Crystal	Symmetry	System	Theory	Remark	Result
rhodium diarsenide	P2₁/c, No. 14	O on the As site (OAs), 4e (0.16, 0.13, 0.82)	r2SCAN with HSE06 band edges	further charges may be stable	transition level ε(+/-) measured from the VBM 0.27 eV; transition level ε(+/-) measured down from the CBM 0.45 eV
indium orthovanadate-III	-	Cl on the O site (Cl_O), 8f site at (0, 0.25, 0.05), most favorable growth conditions for the defect	r2SCAN with HSE06 band edges	further charges may be stable	formation energy at the VBM for charge state +1 -1.47 eV; formation energy at the VBM for charge state 0 1.60 eV
SrPd2Cu3	P6/mmm	(0001) surface, ending in 3 Cu over SrPd2 and, on the other side, ending in SrPd2 over 3 Cu	r²SCAN	-	mean E_surf 1.33 J m⁻²; mean tensile surface stress averaged over in-plane directions 1.4 N/m
LaV₀.₁₂₅Y₀.₈₇₅O₃	Pnma, No. 62	disordered solid solution	r2SCAN+U	-	mean first-shell distance R for V–O pairs 2.09 angstrom; mean first-shell distance R for Y–O pairs 2.26 angstrom
alpha-quartz silicon(IV) oxide	P3₂21, No. 154	F-P pair (Fᵢ–P_Si)	PBE0	P_Si–F_i(0) is lower with its parts further apart; F_i can rearrange into a lower defect	pair binding energy for (P_Si-Fᵢ)⁰ formed from P_Si⁺ + Fᵢ⁻ (isolated defects minus complex) 1.12 eV
Sr₈AuN₄(0001)	R3̄m, No. 166	outermost layer Au, subsurface 4 Sr	r2SCAN+rVV10	-	workfunction 3.35 eV
pyrite-type magnesium ditelluride(110)	Pa3̄, No. 205	outermost layer Te, subsurface Mg (out of Mg₂Te₂) and Te, from the bulk band edges	HSE	-	CBM depth below vacuum 3.91 eV
BaZnAsF	P4/nmm, No. 129	Zn antisite on the Ba site (ZnBa)	r2SCAN with HSE06 band edges	-	ZPL energy for hole capture by the -1 charge state 0.83 eV; d_FC (hole capture, initial charge state -1) 0.37 eV; mean energy of the phonons coupled to hole capture by a centre of charge -1 16 meV; Huang–Rhys factor (lower bound) for hole capture in the -1 charge state 23.1; classical energy barrier for hole capture by multiphonon emission at charge -1 0.15 eV; PL peak position for radiative hole capture by the -1 charge state 0.47 eV
Zn4TeSe3	P-43m	(100) surface, ending in half a plane of Zn over 2 Se and, on the other side, ending in half a plane of Zn over TeSe	r2SCAN+rVV10	-	mean E_surf 0.65 J m⁻²; mean tensile surface stress averaged over in-plane directions 0.0 N/m
zircon-type hafnium(IV) silicate	-	vacancy-Ti pair (VSi–TiHf)	r²SCAN	Ti_Hf–v_Si can rearrange into a lower defect	transition level ε(-/3-) measured from the VBM 1.95 eV
CdGaPS	R3m	C on P's site	r2SCAN with HSE06 band edges	-	transition level ε(0/-) measured from the VBM 0.06 eV; transition level ε(0/-) measured down from the CBM 2.07 eV
3C-carborundum	-	diffusion of Si-site Sb via Si vacancies, charge state +1, unpaired electrons: 2	r²SCAN	this method missed its lab check	migration energy for three-dimensional diffusion 5.91 eV
Bi₂In₄S₉	P2₁/m, No. 11	-	r2SCAN+rVV10	-	calculated direct gap E_g^dir 2.07 eV; calculated energy gap including spin-orbit interaction 1.74 eV
CaGa₂As₂O₇(0001)	R32, No. 155	outermost layer half a plane of Ca, subsurface 3 O	r²SCAN	-	filled surface-state position with respect to the VB maximum 0.12 eV; depth of empty surface states below the conduction band minimum 0.32 eV; half the trace of the surface stress tensor (tensile positive) -2.4 N/m
W₀.₇₅Cr₀.₂₅B	I4₁/amd, No. 141	disordered solid solution	r²SCAN	-	volume per atom 9.9 Å3/atom
CsTmZnSe₃	Cmcm, No. 63	Mg on the Tm site (MgTm)	r2SCAN+rVV10 with HSE06 band edges	further charges may be stable	emission FWHM at 300 K for electron capture in charge state 0 0.52 eV
Sc2Cr4Al3C3	C2/c	(20-1) surface, ending in Cr over Cr, C and Sc	r²SCAN	-	workfunction 3.71 eV
MgB2C2	Cmce	P on C's site, site 8f at 0 0.08 0.77	r2SCAN with HSE06 band edges	-	number of unpaired spins in charge state +1 0.00; number of unpaired spins in charge state 0 1
disilicon dinitride oxide	Cmc2₁, No. 36	Na on the Si site (NaSi)	r2SCAN with HSE06 band edges	-	number of unpaired spins in charge state -2 1; number of unpaired spins in charge state -3 0.00
zircon-type scandium orthoarsenate	I4₁/amd, No. 141	O self-interstitial (Oᵢ)	HSE	-	transition level ε(3+/2+) measured from the VBM 0.29 eV; transition level ε(3+/2+) measured down from the CBM 5.71 eV; transition level ε(2+/+) measured from the VBM 1.42 eV; transition level ε(2+/+) measured down from the CBM 4.58 eV; transition level ε(+/0) measured from the VBM 1.55 eV; transition level ε(+/0) measured down from the CBM 4.45 eV
Mg₃SeS₂	Immm, No. 71	interstitial H (Hᵢ)	r2SCAN with HSE06 band edges	-	number of unpaired spins in charge state +1 0.00; number of unpaired spins in charge state 0 1; number of unpaired spins in charge state -1 0.00
GdTi₀.₁₂₅Al₀.₈₇₅O₃	Pnma, No. 62	disordered solid solution	HSE	-	calculated band gap 2.56 eV
bromellite (beryllium monoxide)	-	H-B pair (Hᵢ–B_Be)	HSE	-	pair binding energy for Fermi energy at the valence band edge (isolated defects minus complex) -0.68 eV; pair binding energy for Fermi energy at mid-gap (isolated defects minus complex) -0.12 eV; pair binding energy for neutral defects (isolated defects minus complex) 4.64 eV
Y2O3	Ia-3	Mg migration by the vacancy mechanism, bixbyite, on Y's site, paired with a vacancy of Y, charge -4	HSE	The guest and the vacancy have formal charges of one sign, so they may repel, and be kept together only by the definition	migration barrier in all three dimensions 2.41 eV; energy of the highest saddle point for an impurity jump 1.58 eV